First-principles data

With PET-MAD-S 1.6 (machine-learned potential), we obtain for LaY4N5 (R-3m) (+2% biaxial strain in the (0001) plane) a lowest optical phonon frequency at Γ (imaginary shown as negative) of 69.70 cm^-1.

Calculations on Ga4AlAs5 (I-4m2) with DFT (PBE) yield a lowest optical phonon frequency at Γ (imaginary shown as negative) of 58.41 cm^-1.

With MACE-MPA-0 (machine-learned potential), we obtain for Lu2GaScS6 (P-6m2) a lowest optical phonon frequency at Γ (imaginary shown as negative) of -94.53 cm^-1.

Calculations on B2NP (P-6m2) with r2SCAN+rVV10 yield a lowest optical phonon frequency at Γ (imaginary shown as negative) of -179.6 cm^-1.

With DFT (PBEsol), we obtain for ordered Mg0.5Zn0.5O (I4_1/amd) a lowest optical phonon frequency at Γ (imaginary shown as negative) of 158.2 cm^-1, a one-third of the trace of the high-frequency dielectric tensor of 4.191, a zero-frequency electronic refractive index (directional average) of 2.047 and a birefringence Δn (ne − no) of -0.052.

With DFT (PBE), we obtain for ordered Li3OCl0.5Br0.5 (P4/mmm) a lowest optical phonon frequency at Γ (imaginary shown as negative) of 106.4 cm^-1, a one-third of the trace of the high-frequency dielectric tensor of 3.382, a zero-frequency electronic refractive index (directional average) of 1.839 and a birefringence Δn (ne − no) of -0.005.

Calculations on Na3VO4 (I-42m) (+2.4% biaxial strain in the (001) plane, other dimensions held) with DFT (PBEsol) yield a lowest optical phonon frequency at Γ (imaginary shown as negative) of 138.5 cm^-1, a one-third of the trace of the high-frequency dielectric tensor of 2.643, a zero-frequency electronic refractive index (directional average) of 1.626 and a birefringence Δn (ne − no) of -0.005.

Calculations on Li2HOCl (Pnma) with DFT (PBEsol) yield a lowest optical phonon frequency at Γ (imaginary shown as negative) of 66.79 cm^-1, a one-third of the trace of the high-frequency dielectric tensor of 2.309 and a zero-frequency electronic refractive index (directional average) of 1.520.

With r2SCAN meta-GGA, we obtain for Sc3BAlN5 (Cm) a lowest optical phonon frequency at Γ (imaginary shown as negative) of -193.2 cm^-1, a one-third of the trace of the high-frequency dielectric tensor of 7.346 and a zero-frequency electronic refractive index (directional average) of 2.710.

With SevenNet-0 (machine-learned potential), we obtain for TiTa7 (P2/m) a lowest optical phonon frequency at Γ (imaginary shown as negative) of 36.62 cm^-1.

In experiments on unstrained KBH4 (cubic, F-43m), the refractive index is 1.494 (at 589 nm). With DFT (PBE), we obtain for alpha-KBH4 (F-43m) (+2% uniaxial strain along [110]) a lowest optical phonon frequency at Γ (imaginary shown as negative) of 153.0 cm^-1, a one-third of the trace of the high-frequency dielectric tensor of 2.286 and a zero-frequency electronic refractive index (directional average) of 1.512.

With PET-OMat-S (machine-learned potential), we obtain for YSc2N3 (P2_1/m) a lowest optical phonon frequency at Γ (imaginary shown as negative) of 136.5 cm^-1.

With rVV10, we obtain for BiTeBr (Pnma) a lowest optical phonon frequency at Γ (imaginary shown as negative) of 19.03 cm^-1.

With PET-OMat-S (machine-learned potential), we obtain for Sr2GaAl2Ge (Pmm2) a lowest optical phonon frequency at Γ (imaginary shown as negative) of 72.43 cm^-1.

Calculations on ScTiCo4 (F-43m) with SevenNet-0 (machine-learned potential) yield a lowest optical phonon frequency at Γ (imaginary shown as negative) of 106.1 cm^-1.

With PET-OMat-S (machine-learned potential), we obtain for L10 NiCu (P4/mmm) (-1.6% biaxial strain in the (001) plane) a lowest optical phonon frequency at Γ (imaginary shown as negative) of 192.5 cm^-1.

Calculations on Mg2GaVP4 (I-4) (-1% biaxial strain in the (100) plane) with PET-OMAD-S (machine-learned potential) yield a lowest optical phonon frequency at Γ (imaginary shown as negative) of 81.86 cm^-1.

With GFN1-xTB (tight binding), we obtain for beta1-Ni3Si (+2% biaxial strain in the (001) plane, other dimensions held) a lowest optical phonon frequency at Γ (imaginary shown as negative) of -91.22 cm^-1.

With EAM (force field), we obtain for PdNi3 (P4/mmm) a lowest optical phonon frequency at Γ (imaginary shown as negative) of 113.2 cm^-1.

Measurements on PbTiO3 (P4mm) find an electronic permittivity of 6.25 and a refractive index of 2.668 (ceramic, at 633 nm). Calculations on tetragonal perovskite PbTiO3 with r2SCAN meta-GGA yield a lowest optical phonon frequency at Γ (imaginary shown as negative) of 98.83 cm^-1, a one-third of the trace of the high-frequency dielectric tensor of 5.936, a zero-frequency electronic refractive index (directional average) of 2.436 and a birefringence Δn (ne − no) of -0.064.

With DFT (PBEsol), we obtain for Ge6SSe3Te2 (C2/m) a lowest optical phonon frequency at Γ (imaginary shown as negative) of -101.1 cm^-1.

With r2SCAN meta-GGA, we obtain for tetragonal YPO4 a lowest optical phonon frequency at Γ (imaginary shown as negative) of 117.1 cm^-1.

With DFT (PBE), we obtain for ZnGeTi2O6 (R3) a lowest optical phonon frequency at Γ (imaginary shown as negative) of 72.86 cm^-1.

With DFT (PBE), we obtain for TiGeO4 (Pnc2) a lowest optical phonon frequency at Γ (imaginary shown as negative) of 147.0 cm^-1, a one-third of the trace of the high-frequency dielectric tensor of 6.012 and a zero-frequency electronic refractive index (directional average) of 2.452.

Calculations on ordered ScIn0.5Al0.5O3 (R3) (at 6 GPa) with r2SCAN meta-GGA yield a lowest optical phonon frequency at Γ (imaginary shown as negative) of 178.9 cm^-1, a one-third of the trace of the high-frequency dielectric tensor of 4.071, a zero-frequency electronic refractive index (directional average) of 2.018 and a birefringence Δn (ne − no) of -0.059.

With PET-OMAD-S (machine-learned potential), we obtain for ordered Sn0.5Si0.5O2 (Cmmm) (+2.4% biaxial strain in the (001) plane) a lowest optical phonon frequency at Γ (imaginary shown as negative) of 166.0 cm^-1.

Calculations on CaCl2-type CaBr2 (Pnnm) (+2.4% biaxial strain in the (100) plane) with vdW-DF-cx yield a lowest optical phonon frequency at Γ (imaginary shown as negative) of 47.55 cm^-1.

Calculations on 1T-HfSe2 (P-3m1) (-0.5% biaxial strain in the (0001) plane) with vdW-DF2 yield a lowest optical phonon frequency at Γ (imaginary shown as negative) of 68.02 cm^-1.

With MACE-MPA-0 (machine-learned potential), we obtain for α-GaN a lowest optical phonon frequency at Γ (imaginary shown as negative) of 136.2 cm^-1.

With DFT (PBE), we obtain for a 2D form of ZrSnSe4 (+1.5% biaxial strain in its plane) a lowest optical phonon frequency at Γ (imaginary shown as negative) of 14.65 cm^-1.

Calculations on BiAlSe2Te (R3m) with PET-MAD-S 1.6+D3(BJ) (machine-learned potential) yield a lowest optical phonon frequency at Γ (imaginary shown as negative) of 34.71 cm^-1.

With DFT (PBEsol), we obtain for CsLuF4 (R-3m) (on the lattice of RbLuF4) a lowest optical phonon frequency at Γ (imaginary shown as negative) of 48.99 cm^-1, a one-third of the trace of the high-frequency dielectric tensor of 2.518, a zero-frequency electronic refractive index (directional average) of 1.587 and a birefringence Δn (ne − no) of 0.016.